crystal  space group  case  theory  remark  result
amorphous In-Ga oxide (In:Ga = 3:1)  -  O atom (neighbours In at 2.10 Å (which has 5 O), In at 2.15 Å (6 O), In at 2.17 Å (6 O)), defect-free, quenched sample 7, 1 eV broadening, energy scale calibrated to ZnO's measured peak  r²SCAN with a full core hole  not checked against measurements; a learned potential made the glass  peak cross-section of the O K-edge absorption (1st of 4 peaks) 1.12 Mb; peak cross-section of the O K-edge absorption (2nd of 4 peaks) 0.66 Mb; peak cross-section of the O K-edge absorption (3rd of 4 peaks) 0.65 Mb; peak cross-section of the O K-edge absorption (4th of 4 peaks) 0.36 Mb
Ta2C  P-3m1  In migration by the vacancy mechanism, on Ta's site, paired with a vacancy of Ta, rich limits set by the pure elements or spontaneous vacancies, ignoring other compounds  PBEsol on r²SCAN geometries  the same calculation in r2SCAN missed its lab check; diffusion in real samples may be far faster  activation energy of diffusion with equilibrium vacancies (Ta-rich) 8.65 eV; activation energy of diffusion with equilibrium vacancies (C-rich) 7.65 eV
bare Al(111)  -  ordered monolayer of the phosphonic acid C12H27O3P (R-PO(OH)2 → RPO3* + H2, R = dodecyl), 3.63 molecules per nm², 1 per cell  r²SCAN+rVV10 on rev-vdW-DF2 geometries  not checked against measurements; a thicker slab binds a little more weakly  reaction energy per molecule (from the uncoated surface and the gas, negative if favourable) -4.21 eV
amorphous ternary oxide containing indium and zinc in a mole ratio of 1 to 5  -  O atom (bonded to 3 In and 1 Zn; 3.41 Å from the defect) at an O vacancy (charge +2; the missing O was bonded to 1 In and 3 Zn; nearest metals Zn at 2.4 Å, Zn at 2.5 Å, Zn at 2.7 Å, Zn at 3.1 Å and In at 3.1 Å)  r²SCAN  such values missed their lab check; a learned potential made the glass; includes a lasting rearrangement of the glass  quadrupole coupling C_Q of ¹⁷O -2.91 MHz; field-gradient asymmetry η 0.44
Si-N bond-breaking reaction in wet etching of silicon nitride (modeled as a Si(NH2)(OH)2-N(SiH3)2 cluster) by aqueous OH⁻ with N(CH3)4⁺  -  associative route in 1 M pre-associated etchant with 3 extra explicit solvent waters  ωB97M-V/SMD//B3LYP-D4  this method missed its lab check; ωB97M-V's Si-N barriers are far below those from measured etch rates  gas-phase electronic part of the Gibbs energy barrier at 25 °C 43.6 kJ/mol; continuum solvation part of the Gibbs energy barrier at 25 °C 11.8 kJ/mol; zero-point part of the Gibbs energy barrier at 25 °C -3.2 kJ/mol; thermal enthalpy part of the Gibbs energy barrier at 25 °C -2.7 kJ/mol; entropic (-TΔS) part of the Gibbs energy barrier at 25 °C 7.6 kJ/mol
amorphous ternary oxide containing gallium and zinc in a mole ratio of 2 to 1  -  O atom (bonded to 2 Ga and 1 Zn; 2.86 Å from the defect) at an O vacancy holding two H (charge +2; as one H on metal and a hydroxyl; the missing O was bonded to 2 Ga and 1 Zn; nearest metals Ga at 1.8 Å, Ga at 1.9 Å, Zn at 3.2 Å, Ga at 3.4 Å and Ga at 3.5 Å)  r²SCAN  not checked against measurements; a learned potential made the glass; without the cell's charged background, about 0.2 eV higher per unit of positive charge; with the core hole its sign may differ  initial-state O 1s binding-energy shift (relative to its element's mean in the defect-free film) 0.03 eV; initial-state O 1s binding-energy shift (relative to the same atom without the defect) 0.15 eV
Si(NH2)2(OH)-NHSiH3 + H2O reaction in aqueous solution (Si–N cleavage, silicon nitride cluster model)  -  no further explicit solvent waters, etchant at 1 M, associative pathway  ωB97M-V/C-PCM//B3LYP-D4  this method missed its lab check  Gibbs energy of the reactant complex relative to the separated reactants (25 °C) 10.6 kJ/mol; Gibbs energy of the first transition state relative to the separated reactants (Si-O forms and H transfer, 25 °C) 107.3 kJ/mol; Gibbs energy of the intermediate relative to the separated reactants (adduct, 25 °C) -6.3 kJ/mol; Gibbs energy of the second transition state relative to the separated reactants (Si-N breaks and H transfer, 25 °C) 100.1 kJ/mol; Gibbs energy of the product complex relative to the separated reactants (25 °C) -21.1 kJ/mol
Ta(CH3O)4(NH)* → Ta(CH3O)4N* + H* on the N-terminated ε-TaN(10-11) surface  -  -  optB88-vdW//rev-vdW-DF2  the same calculation in rev-vdW-DF2 missed its lab check  activation barrier from the adsorbed reactant 0.96 eV
a free-standing (100) film of 6 cation layers cut from cubic (fluorite, Fm-3m) CeO2  -  with 1 HF taken up on each face per 29 Å² cell  HSE06 on r²SCAN+rVV10 geometries  not checked against measurements; sensitive to the arrangement of H; the k-mesh can miss a band edge  electron affinity (from the bulk band edge, mean of both faces) 4.83 eV
α-cristobalite SiO2(101) with 4.9 single silanols per nm²  -  band of the O-H stretch of OH bonded to Zr (one mode per cell) at the reacting site after the step Zr-O-H* + HfCl4 → Zr-O-HfCl3* + HCl (earlier: ZrCl4 binds at O-H and loses Cl as HCl, then H2O replaces the grafted group's Cl with OH, releasing HCl (three times)), 1.6 nm² cell  r²SCAN+rVV10  not checked against measurements; the product may have lower forms  infrared intensity (per cell, field normal to the surface) 33 km/mol
aluminium phosphide  #216  under (111)[11-2] shear, all other stress components relaxed  RPBE  -  true shear stress (at 1.4% shear strain) 0.53 GPa; true shear stress (at 3.5% shear strain) 1.27 GPa; true shear stress (at 7% shear strain) 2.40 GPa; true shear stress (at 10.5% shear strain) 3.36 GPa; true shear stress (at 14% shear strain) 4.19 GPa; true shear stress (at 17.5% shear strain) 4.88 GPa
bixbyite In2O3  Ia-3  Ag on In's site, on the In site with 6 O neighbours at a mean 2.19 Å, net spin 1 μB at charge +1 and 0 μB at charge 0, in a metastable form at charge +1  DD-r²SCAN  such values missed their lab check  relaxation energy (charge +1, from the geometry of charge 0) 0.70 eV; Huang Rhys factor (charge +1, from the geometry of charge 0) 18; effective phonon energy (charge +1, along the +1/0 configuration coordinate) 33 meV; relaxation energy (charge 0, from the geometry of charge +1) 0.82 eV; Huang Rhys factor (charge 0, from the geometry of charge +1) 21; effective phonon energy (charge 0, along the +1/0 configuration coordinate) 33 meV